* orthorhombic Sn4Mn4Y2La [Immm, orthorhombic]: PBEsol ΔE_mix vs. Immm La3Mn4Sn4 and Immm Y3Mn4Sn4 -6.181 meV atom⁻¹, ν_VRH 0.261, isotropic aggregate VP 4.198 km/s, transverse wave speed cT in a polycrystalline solid 2.386 km/s, elastic Debye temperature θD 284.2 K